First-principles data

We ran PBEsol ΔSCF on r²SCAN+rVV10 geometries on a C atom (in C4H12N2Si; bonded to 3 H and N; C-N 1.48 Å; one of 2 alike) of reacted SiH2(NMe2)2 (split into C4H12N2Si (on O and Ru) and 2 × H (on Ru)) on Ru(0001), with a quarter layer of O in hcp hollows (2×2) (coverage 0.99 per nm²) (remark: not checked against measurements; other products may be lower) and found that its core-level C 1s binding-energy shift (relative to C bonded to 3 H and N in gaseous SiH2(NMe2)2, after adding the adsorbate-free surface's work function) is -0.86 eV.
When a C atom (in C3H9Si; bonded to 3 H and Si; C-Si 1.90 Å) of the adsorbed product of the step SiMe3Cl → SiMe3* + Cl* on clean (0001) face of Al2O3 in the alpha phase (coverage = 0.73/nm2) is calculated with HSE06 ΔSCF on r²SCAN+rVV10 geometries (remark: not checked against measurements; the product may have lower forms), the core-level C 1s binding-energy shift (relative to C bonded to 3 H and Si in gaseous SiMe3Cl) is -0.64 eV.
We ran HSE06 ΔSCF on r²SCAN+rVV10 geometries on a C atom (bonded to 2 H, C and S) of intact adsorbed EtSH on bare (-111) surface of monoclinic HfO2 (coverage = 0.76/nm2) (remark: not checked against measurements; at best metastable, as a reacted form is lower) and found that its core-level C 1s binding-energy shift (relative to C bonded to 2 H, C and S in gaseous EtSH) is -0.56 eV.
We ran r²SCAN ΔSCF on r²SCAN+rVV10 geometries on a C atom (in a molecule with no bond to the surface; bonded to 2 H and 2 C; one of 2 alike) of intact adsorbed trimethyl(pyrrolidino)silane on (101) surface of α-cristobalite SiO2 with a single-silanol density of 4.9 nm⁻² (coverage = 0.61/nm2) (remark: not checked against measurements) and found that its core-level C 1s binding-energy shift (relative to C bonded to 2 H and 2 C in gaseous SiMe3(NC4H8)) is -0.04 eV, its initial-state part of the C 1s shift (relative to C bonded to 2 H and 2 C in gaseous SiMe3(NC4H8)) is 0.53 eV and its final-state (screening) part of the C 1s shift (relative to C bonded to 2 H and 2 C in gaseous SiMe3(NC4H8)) is -0.57 eV.